PBE0-D3(BJ) gives the gas-phase reaction NiCl2 → NiCl + Cl a Ni-Cl distance to the leaving ligand in the reactant of 2.054 Å, a total Wiberg-Mayer bond order to the leaving ligand of 0.73, a relaxed force constant of the bond that breaks of 266 N/m, a Bader charge on the leaving ligand in the reactant of -0.53 e and an electronic dissociation energy to unrelaxed fragments of 388 kJ/mol.